Simulation summary

crystal, system, method, remark, result
gas-phase dissociative electron attachment e⁻ + As(NHMe)3 → As(NHMe)2 + NHMe⁻, -, r2SCAN-D4//ωB97X-D3(BJ), not checked against measurements, minimum energy thermochemically required for the reaction at 0 K 2.25 eV
α-cristobalite SiO2(101) with 4.9 single silanols per nm², "band of the Si-O stretch of OH bonded to Si (mixed with the bend of OH bonded to Si; motion of the slab's own bonds; 5 modes per cell) at the reacting site before the step O-SiMe3* + ZrCl4 → O-ZrCl3* + SiMe3Cl (earlier: SiMe3(NMe2) binds at O-H and loses NMe2 as HNMe2), 1.6 nm² cell", DFT (PBEsol), not checked against measurements, surface-normal component of the infrared intensity per cell 340 km/mol
AlSb (space group F-43m) doped with Se to 1.1×10²¹ cm⁻³ (6.25% substitution of Sb), "periodic array of neutral dopants, at the undoped r2SCAN+rVV10 lattice, no spin-orbit coupling", LAK on r2SCAN geometries, "not checked against measurements; the mass is rough, as the band is strongly mixed", "ratio of doped to pristine band group velocity at the Fermi level, with supercell folding corrected for 0.92"
a-InZnO (In:Zn = 1:3), "O atom (bonded to 4 Zn; 3.46 Å from the defect) at an O vacancy holding one H (charge +1; as H on metal; the missing O was bonded to 4 Zn; nearest metals Zn at 1.9 Å, Zn at 2.0 Å, Zn at 2.1 Å, Zn at 2.7 Å and Zn at 3.4 Å)", r2SCAN meta-GGA, such values missed their lab check; a learned potential made the glass, ¹⁷O quadrupole coupling constant (C_Q) -1.85 MHz; asymmetry parameter η of the electric field gradient tensor 0.72
rock-salt CaO supercell with 8 of its 16 Ca atoms replaced by Sr, "one quasi-random cell, stress-free", DFT-LDA, not checked against measurements, mixing enthalpy at 0 K relative to 0.5 rock-salt CaO + 0.5 rock-salt SrO 73.5 meV per formula unit
P substituting for Al at the Σ5 (210)[001] symmetric tilt grain boundary in RuAl with the CsCl structure, "substituting for Al 3.5 Å from the boundary plane, one solute atom per 1.19 nm²", r2SCAN meta-GGA, not checked against measurements, segregation energy relative to a substitutional site in bulk RuAl (negative = favorable segregation) 0.24 eV
vacant Ga site near the interface of pseudomorphic Al₀.₅Ga₀.₅N on GaN(0001), "1.6 Å into the GaN from interface 2, the N face, (000-1), of GaN against Al0.5Ga0.5N, at a site bonded to 4 N", HSE06 hybrid DFT, one site in one model, "net spin moment, q = -2 1 Bohr magnetons; shortest N-N distance across the vacancy in charge state -2 3.51 angstrom; Hirshfeld spin population of the most spin-polarized atom, N, charge state -2 0.75 Bohr magnetons"
β-Si3N4(0001) with 6.0 NH2 and 6.0 NH per nm², "reaction N-H* + SiBr4 → N-SiBr3* + HBr (first ligand exchange), 1.50 nm² cell", HSE06-D3(BJ)//r2SCAN+rVV10, r2SCAN+rVV10 missed its lab check on barriers, "ΔE‡ relative to the adsorbed reactants 0.29 eV; transition-state energy relative to the separated reactants -0.29 eV; Ea,rev from an intermediate 0.47 eV"